First-principles data

Ag2SiAs2 in I-42d, (110) surface, 7.2 Å film; DFT-r2SCAN; surface energy per unit area: 0.54 J m⁻²